First-principles data

clean (-111) face of HfO2 in the monoclinic phase, C atom (bonded to O and Co) of intact adsorbed CoCp(CO)2, surface coverage 0.76 nm⁻² by HSE06 ΔSCF on r²SCAN+rVV10 geometries (remark: not checked against measurements; less sure, as electrons probably drifted into a level that the hole pulls down) -> core-level C 1s binding-energy shift (relative to C bonded to O and Co in gaseous CoCp(CO)2) -1.31 eV
HfO2 + 6.25 at.% Lu (cation basis), orthorhombic Pbca, antipolar, with 1.56% of O sites empty to balance the dopant charge, epitaxial constraint: polar phase (001), biaxial strain 0%, orientation of lowest energy for this phase, 1 SQS, Hf30Lu2O63 by r²SCAN+rVV10 -> ECN of Lu 6.4, average bond length lav of Lu 2.217 angstrom, ECN of Hf 6.8, average bond length lav of Hf 2.135 angstrom, ECN of O 3.4, average bond length lav of O 2.137 angstrom